Computed values

gadolinia (Gd₂O₃) (space group P6₃/mmc) | LC-ωPBE | calculated band gap: 9.40 eV; vs experiment: Gd2O3 (bixbyite, Ia-3): band gap = 5.3 eV
C₃Br₃N₃ (space group C2/c) | rVV10 | modulus of rigidity (Hill average): 7.54 GPa | E_VRH: 19.68 GPa | VRH Poisson's ratio: 0.306
C11b molybdenum digermanide, -1.5% uniaxial deformation along [100] | PET-OMat-S (machine-learned potential) | total energy per atom referenced to zero strain: 2.541 meV/atom | stress along the uniaxial loading direction (positive for tension): -3.573 GPa
MoZrCN (space group P4mm) | PET-OMat-S (machine-learned potential) | lowest optical-branch frequency at the BZ center (negative for an imaginary mode): -162.9 cm⁻¹